We ran r²SCAN+rVV10 on TaMoAsP (No. 44) and found that its electronic DOS in a window of about ±0.2 eV centered on the Fermi energy is 0.356 states/eV per atom and its Fermi velocity averaged over the Fermi surface is 5.054 10⁵ m/s.
We ran r²SCAN on VAl2Mo2C5 (No. 160) and found that its electronic DOS in a window of about ±0.2 eV centered on the Fermi energy is 0.396 states/eV per atom.